* Ba2TlSbO6 [I4/m], at 8 GPa: hybrid DFT (HSE06) lowest zone-center optical phonon frequency (negative if imaginary) 51.54 cm⁻¹
* YCu4Zn2 [I4/mmm], +0.75% biaxial strain in the (001) plane: DFT (PBEsol) lowest zone-center optical phonon frequency (negative if imaginary) 100.0 cm⁻¹
* hexagonal close-packed Ni, strained +1.5% in shear between [1-100] and [11-20]: MGGAC total magnetic moment per atom 0.7 μB/atom; vs experiment: unstrained Ni (Fm-3m): saturation moment per atom = 0.6 μB (bulk)
* In2Al2P3As [Amm2], constrained to the In2Al2P3Sb lattice: DFT (PBEsol) calculated Eg (direct) 0.963 eV
* Sc3GaN4 [I4/mmm], at p = 7.5 GPa: DFT (PBEsol) average volume per atom 10 Å3/atom
* SrMg2Zn2 [C2/m]: DFT (PBEsol) average volume per atom 24 Å3/atom
* Mg2MoPt3 [P4/mmm]: hybrid DFT (HSE06) (remark: without LO-TO splitting) highest phonon wavenumber at q = 0 (without LO–TO splitting) 305 cm⁻¹
* FeCo2In2Ga2 [Fmmm]: DFT (r2SCAN) (remark: doubtful: two programs disagree under PBEsol) density of states N(E) averaged over approximately EF ± 0.4 eV 0.440 states/eV per atom, largest atomic spin magnetic moment 2.346 Bohr magnetons
* LuAuTe2 [R-3m]: DFT (r2SCAN) lowest zone-center optical phonon frequency (negative if imaginary) 43.50 cm⁻¹
* Ga6Se5S [P3m1], uniaxial strain ε = +0.8% along [1-100]: HSE06+D3(BJ) average volume per atom 23 Å3/atom
* Ga4NP2As [Pmm2]: OFR2 density of states N(E) averaged over approximately EF ± 0.4 eV 0.024 states/eV per atom
* V3GaO8 [Cm], uniaxial strain ε = -2.4% along [010]: DFT (PBEsol) (remark: without LO-TO splitting) highest phonon wavenumber at q = 0 (without LO–TO splitting) 926 cm⁻¹
* Na2LaBiS4 [P2/m], uniaxial strain ε = +1.5% along [100]: DFT (PBEsol) strain-induced change in total energy 0.761 meV/atom, longitudinal stress in uniaxial tension (+) or compression (−) 0.668 GPa
* Ni2P [P-62m]: DFT (r2SCAN) basal-plane resistivity due to electron-phonon scattering at 300 K 40.88 uOhm cm, ρc (phonon-limited, 300 K) 43.72 uOhm cm, electron-phonon coupling strength λ 0.510, electron MFP at 300 K 3.676 nm; vs experiment: resistivity = 32 μΩ cm (293 K)
* Al4NP2As [Pmm2], uniaxial strain ε = -1% along [001]: DFT (PBEsol) lowest zone-center optical phonon frequency (negative if imaginary) 87.46 cm⁻¹
* MgAu2GeS4 [I-4]: PBEsol+D3(BJ) average volume per atom 21 Å3/atom